DFT results

Formula, Space group, Case, Theory, Remark, Result
Sr2CuOsO6, I4/m, -, r²SCAN, doubtful, net magnetic moment 0.24 μB/atom
HfB₂ (hafnium diboride), P3̄m1, "Ga at the Hf position, 1/18 substitution", HSE06, "doubtful: the k-mesh, or the interpolation on it, may be too coarse", density of states within about 0.4 eV of the Fermi level 0.069 states/eV per atom
Ir₂B₃, P6₃/mmc, -, PET-OMat-S (machine-learned potential), without LO-TO splitting, highest zone-center phonon frequency 638 cm-1
(112̄0) MnHgTe₂ surface, R3̄m, 5.7 Å slab, PBEsol, -, mean distance to the nearest neighbour 2.770 Å; distance between the film's outermost nuclei 4.777 Å; shortest distance between two atoms 2.563 Å
LiNbO3-type zinc metagermanate, R3c, "Re at the Ge position, 1/8 substitution", HISS, "doubtful: differences from other cells or methods may come from unequal k-meshes, smearings or other settings", largest spin moment on one atom 1.788 μB
La6BiSbO6, Cm, -, r²SCAN, -, mean distance from Bi to its 21 nearest neighbours 3.825 Å; mean distance from Sb to its 21 nearest neighbours 3.814 Å
Sn₂Si₅, P1, -, r²SCAN, -, density of states within about 0.4 eV of the Fermi level 0.079 states/eV per atom
HfNbN₂, Pbcm, -, MACE-MPA-0 (machine-learned potential), -, volume 11.2 Å³/atom
AlB₃N₄, R3m, "As at the N position (site 2 of 4), doped with 6.25% arsenic", GFN1-xTB (tight binding), doubtful, theoretical widest gap near the Fermi level 1.350 eV
(110) BeCu surface, Pm3̄m, 15.1 Å slab, r2SCAN+D4, doubtful: it includes the strain energy of another functional's geometry, surface energy 2.22 J/m2
SrCuGa₆, P4/mmm, "neutral interstitial Ga, supercell of 32 atoms", HSE06, -, density of states within about 0.4 eV of the Fermi level 0.228 states/eV per atom
La₄NS₃Cl₃, P6₃mc, "P at the N position, 1/4 substitution", HSE06, -, theoretical widest gap near the Fermi level 3.238 eV; theoretical gap between filled and empty levels 3.238 eV
ScPt₇, Fm3̄m, "neutral Pt vacancy defect (next to 12 Pt), Sc-rich environment, 32 atoms per supercell", r²SCAN, -, formation energy 1.00 eV
Zr₄AgZn, P4/mmm, "neutral Zr vacancy defect (13-fold site), supercell of 24 atoms", HSE06, -, density of states within about 0.4 eV of the Fermi level 0.599 states/eV per atom
(100) Cd₂Zn₃SSe₄ surface, C2, 9.1 Å slab, HSE06, -, surface energy 0.69 J/m2
Ca₃Cu₄Ga₄, I4̄2m, "In at the Ga position, 1/12 substitution", r²SCAN, -, lattice constant a 7.526 Å; lattice constant c 7.475 Å; mean distance from the doped site to its 4 nearest neighbours 2.630 Å; change in volume per atom 1.400 %
Co4InSe8, I-4m2, "Te substituting for Se (3-fold site), 1 in 16", r2SCAN-L, -, density of states within about 0.4 eV of the Fermi level 0.626 states/eV per atom
ZrCu2Si2, I4/mmm, -, PBEsol, -, lowest optical phonon at the zone centre (negative if imaginary) 150.8 cm⁻¹
InSbO3, R3m, -, PBEsol, -, hole mass (harmonic mean over directions) 1.894 m_e; shear modulus (Hill average) 24.58 GPa; Young's modulus (Hill average) 66.81 GPa; elastic constant C11 157.8 GPa; elastic constant C12 100.2 GPa
Ni₅AuIn₂, I4/mmm, -, r²SCAN, -, net magnetic moment 0.11 μB/atom
Cs2VCl4Br2, I4/mmm, "(101) surface, 11.9 Å film", r²SCAN, -, net magnetic moment 0.11 μB/atom
(101̄0) Ta₂RuAl₃ surface, P6₃/mmc, 4.4 Å slab, HSEsol+SOC, doubtful: it includes the strain energy of another functional's geometry, surface energy 2.24 J/m2
(100) LaCuAlSi₂ surface, I4̄m2, 6.1 Å slab, r²SCAN, -, density of states within about 0.2 eV of the Fermi level 0.531 states/eV per atom
CaSn₂S₅, Pmmn, "neutral S vacancy defect (4-fold site), supercell of 32 atoms", r2SCAN+D3(BJ), -, largest shift of a host atom 0.605 Å
LaYGaAl, F4̄3m, -, r²SCAN, -, density of states within about 0.4 eV of the Fermi level 0.432 states/eV per atom
Pd₃Se₄, C2/m, -, r²SCAN, -, formation energy -0.32 eV/atom
Li₃UO₄, I4/mmm, -, PBEsol+SOC, "doubtful: the moment doesn't fit the electron count, so bands are partly filled on this k-mesh", "largest spin moment on one atom 0.889 μB; largest orbital moment on one atom, in size 1.171 μB"
Zn₆S₅Se, Pm, "neutral S vacancy defect (site 4 of 5), pure-element reservoirs, 24-atom supercell", r2SCAN+SOC, doubtful: it includes the strain energy of another functional's geometry, formation energy 4.34 eV
(010) BaScAuSe₃ surface, P2₁/m, 10.2 Å slab, HSE06, -, theoretical smallest direct gap 1.985 eV
(112̄0) Ta₂BP surface, P6₃/mmc, 8.3 Å slab, r2SCAN+SOC, -, density of states within about 0.2 eV of the Fermi level 0.487 states/eV per atom
Ni₅GaBi, P4/mmm, "neutral Bi on the Ni site (12-fold site), pure-element reservoirs, 28-atom supercell", PBEsol, -, formation energy 3.33 eV
(100) RhCoP surface, P4/nmm, 8.8 Å slab, HSE06, -, density of states within about 0.2 eV of the Fermi level 0.486 states/eV per atom